{"compound": "methyl-functionalized amorphous SiO2 (model of SiOCH) with 2.8 Si-CH3/nm² and 1.4 OH/nm²", "system": "(cyclopentadienyl)tris(dimethylamido)hafnium adsorbed, in-plane cell area 1.45 nm²", "method": "transition-state theory on r²SCAN+rVV10", "remark": "not checked against measurements; one patch of a glass that a learned potential made; the slab may have a lower form", "Arrhenius activation energy of molecular desorption (250 °C) [eV]": 0.92, "log10 of the prefactor of molecular desorption in s⁻¹ (250 °C)": 19.6, "log10 of the rate constant of molecular desorption in s⁻¹ (150 °C)": 8.6, "log10 of the rate constant of molecular desorption in s⁻¹ (250 °C)": 10.7, "log10 of the rate constant of molecular desorption in s⁻¹ (350 °C)": 12.1, "log10 of the rate constant of molecular desorption in s⁻¹ (450 °C)": 13.2}